Computed values

Formula  Space group  Method  Result
tetragonal Ca2Ni3PtP4  P-4m2, tetragonal  r2SCAN  permittivity at 633 nm (ε1) -6.3; permittivity at 633 nm (ε2) 14
YCo2B2C  I4/mmm  r2SCAN  permittivity at 633 nm (ε1) 0.94; permittivity at 633 nm (ε2) 26
monoclinic Na3Y2BiSe6  C2/m, monoclinic  r2SCAN+rVV10  mean electron mass 0.78 electron masses
monoclinic C15H12ClN5O  P2_1, monoclinic  r2SCAN+rVV10  electrons per atom (filled shells, C 2p) 2.8; band centre from the valence band top (filled shells, C 2p) -4.85 eV; electrons per atom (filled shells, H 1s) 0.7; band centre from the valence band top (filled shells, H 1s) -5.87 eV; electrons per atom (filled shells, O 2p) 4.7; band centre from the valence band top (filled shells, O 2p) -3.44 eV
LaCuFeO4(O2)  P1  r2SCAN+U shifted to the HSE06 gap  refractive index at 589 nm (at 31° from a) 2.23; refractive index at 589 nm (at 43° from c) 2.61; refractive index at 589 nm (at 40° from b) 2.79
triclinic Fe4O3F5  P-1, triclinic  r2SCAN+U  nearest neighbours (Fe–O) 1.85 Å; nearest neighbours (Fe–F) 2.00 Å
monoclinic C14H18MgO6  P2_1/c, monoclinic  r2SCAN+rVV10  electron mass (along b) 3.4 m_e; electron mass (at 9° from a) 7.5 m_e; electron mass (at 9° from the normal to the ab plane) 20 m_e
tetragonal Ca2Rh3CuAs4  P-4m2, tetragonal  r2SCAN  permittivity at 633 nm (ε1) -5.5; permittivity at 633 nm (ε2) 8.9
Y4Fe3B6  C2/m  r2SCAN  electrons per atom (filled shells, Y 4d) 2.2; band centre from the Fermi level (filled shells, Y 4d) -2.27 eV; electrons per atom (filled shells, Fe 3d) 6.7; band centre from the Fermi level (filled shells, Fe 3d) -2.36 eV; electrons per atom (filled shells, B 2p) 2.5; band centre from the Fermi level (filled shells, B 2p) -4.51 eV
U2NpPuS4  P-1  r2SCAN  volume 22.1 Å³ per atom
AgRhO3  R-3  r2SCAN  volume 12.2 Å³ per atom
monoclinic TiNiPd3  C2/m, monoclinic  r2SCAN  permittivity at 633 nm (ε1) 3.3; permittivity at 633 nm (ε2) 33
orthorhombic Ra2ZnSb2  Ibam, orthorhombic  r2SCAN+rVV10 shifted to the HSE06 gap  refractive index at long wavelengths 3.19; electronic permittivity 10.2; refractive index at 589 nm 3.99; birefringence at long wavelengths 0.213; birefringence at 589 nm 0.408; onset of direct absorption at 1 per μm 1.26 eV
monoclinic Ti6Ir5Ge  C2/m, monoclinic  r2SCAN  energy of formation -0.86 eV per atom
tetragonal Ti5NiPd4  P4/mmm, tetragonal  r2SCAN  nearest neighbours (Ti–Ni) 2.60 Å; nearest neighbours (Ti–Pd) 2.78 Å
cubic Hf2MoPd  Fm-3m, cubic  r2SCAN  energy of formation -0.41 eV per atom